First-principles data

[GGA-PBEsol] ordered Hf0.2Zr0.8N (001) surface (I4/m), 4.5-Å-thick slab: surface energy = 1.7 J/m2
[GGA-PBE] Al3As2Sb (100) surface (I-4m2), 4.2-Å-thick slab: mean distance to the nearest neighbour = 2.461 Å, distance between the film's outermost nuclei = 3.244 Å, shortest distance between two atoms = 2.411 Å
[MEAM (force field)] Pd (111) surface, 11.2-Å-thick slab: surface energy = 1.4 J/m2; vs experimental value: Pd (fcc, Fm-3m): mean surface energy = 2.1 J/m²
[GGA-PBEsol] FeCo2Si6 (10-10) surface (P-3m1), 13.0-Å-thick slab (remark: doubtful): density of states within about 0.2 eV of the Fermi level = 0.601 states/eV per atom
[GGA-PBE] YScAl4N6 (Cm): mean electronic relative permittivity = 5.470, long-wavelength refractive index (mean over directions) = 2.339
[GGA-PBE] NbMoCN (P3m1), neutral C vacancy, 36-atom cell, from the pure elements (remark: doubtful: it includes the strain energy of another functional's geometry): defect formation energy = 0.8 eV
[vdW-DF-C09] Na2CuF4 (P2_1/c): energy of formation = -2.4 eV/atom
[GGA-PBEsol] ZnGeCSe (I2_12_12_1), Li_Zn center, 12.5% Li substitution: lattice constant a = 4.917 Å, lattice constant b = 5.138 Å, lattice constant c = 10.55 Å, mean distance from the doped site to its 2 nearest neighbours = 2.170 Å, change in volume per atom = 0.138 %
[vdW-DF-cx] SrSi2 (11-20) surface (P-3m1), 9.9-Å-thick slab (remark: doubtful): density of states within about 0.2 eV of the Fermi level = 0.254 states/eV per atom
[SevenNet-0+D3(BJ) (machine-learned potential)] Cs2TiCl4Br2 (110) surface (Imm2), 12.0-Å-thick slab: surface energy = 0.1 J/m2
[PW91] zinc-blende Si0.5Ge0.5 (110) surface (F-43m), d_slab = 7.9 Å, hydrogen termination (remark: doubtful: it includes the strain energy of another functional's geometry): surface energy relative to the bulk and H2 molecules = 0.205 J/m²
[PET-OMat-S (machine-learned potential)] Sc2AlN3 (C2/c): lowest optical phonon at the zone centre (negative if imaginary) = 46.89 cm⁻¹
[GGA-PBEsol] Ta2O5 (010) surface (Cmmm), 6.6-Å-thick slab (remark: doubtful: it includes the strain energy of another functional's geometry): surface energy = 0.8 J/m2
[BLYP] MgCuAl2 (001) surface (Cmcm), 14.1-Å-thick slab: work function = 3.7 eV
[r²SCAN] RuGeO4 (Cmmm), (010) surface, 6.3 Å film: work function = 6.3 eV
[r²SCAN] LiMnAs (P4/nmm), neutral V_Mn center, 24-atom supercell, elemental reference states (remark: doubtful: it includes the strain energy of another functional's geometry): defect formation energy = 2.2 eV